Q: What does VASP (LDA) give for Ce:{Ca$_{7}$Sr$_{3}$Lu$_{2}$}[Sc$_{6}$Mg$_{2}$](Si$_{12}$)O$_{48}$?
A: The unit-cell parameter of the host is 12.117 angstrom, the luminescence photon energy ħω_em is 2.412 eV and the vibrational broadening at 300 K is 227 meV.

Q: What does r²SCAN give for sodium tetrafluoroberyllate (Fd$\bar{3}$m, cubic)?
A: The E$_{f}$ is -3.19 eV per atom.

Task: estimate the r²SCAN result for Ba2 La1 O6 Sb1 (R$\bar{3}$, rhombohedral).
Answer: volume per atom 16.2 Å3/atom

Task: estimate the r²SCAN result for Cu4 Ge4 Sc3(121) surface (Immm, orthorhombic).
Answer: adsorption energy of intact H$_{2}$ (r²SCAN) -0.24 eV

Q: What does r2SCAN ΔSCF energy and orbital transition dipole, with a fixed refractive index give for hBN with C on B(0,0) B(0,1) B(1,1) B(1,2) N(0,0) N(0,1) N(1,1) N(1,2) at (+1, +1)% strain?
A: The radiative lifetime is 3.56 ns.

Q: What does r2SCAN+rVV10 give for CdSn2Cl6 (R-3m)?
A: The volumetric mass density is 3.74 g/cm³, the energy relative to the most stable decomposition products is 88 meV atom⁻¹ and the cohesive energy is 2.99 eV per atom.

Q: What does r²SCAN give for Ge3 In4 O14 Ti1 (R$\bar{3}$m, rhombohedral)?
A: The magnetic moment is 0.00 μ_B/atom.

Task: estimate the r2SCAN hyperfine tensors in a cluster-correlation expansion (single nuclei) result for NV (charge state −1) in zinc-blende SiC with isotope fractions of 3.6% C-13 and 0.5% Si-29.
Answer: Ramsey coherence time T$_{2}$* 0.845 µs

Q: What does r²SCAN give for Hf1 V2 (I4$_{1}$/amd, tetragonal) (non-spin-polarized)?
A: The calculated band gap is 0.00 eV.
In the lab, Hf1 V2 (C15 Laves (MgCu2 type), Fd-3m) shows a band gap of 0 eV (a metal, no gap).

Q: What does VASP (PBE+U) give for Pd(100)|NiO|NiO|MgO at +1.3% strain?
A: The work function W is 3.28 eV, the E$_{order}$ is 53.2 meV and the ideal work of separation is 0.809 J/m2.

Q: What does our DFT code (r2SCAN) give for SnSe:Na ([Na] = 10^19.6 cm⁻³, growth temperature 300 °C, anion share 1) (remark: in holes, at the solubility limit)?
A: The log10 of the doping limit per cubic centimeter is 19.93.

Q: What does r²SCAN give for Ge5 Rh3 Tb2 (Ibam, orthorhombic)?
A: The E$_{f}$ is -0.85 eV per atom.